Calculated properties

VNbO4 (Pbcn), Mg substituting for vanadium (Mg_V), 1/8 substitution / r²SCAN / a 4.557 Å / unit cell dimension b 11.65 Å / cell length c 4.850 Å / average nearest-neighbor distance at the 6-coordinate dopant site 2.046 Å / lattice volume change on a per-atom basis 0.083 %